Calculated properties

Crystal	Space group	Theory	Volume [Å³ per atom]
O	Cmcm, No. 63	PET-OMAD-S+D3(BJ) (machine-learned potential)	12.6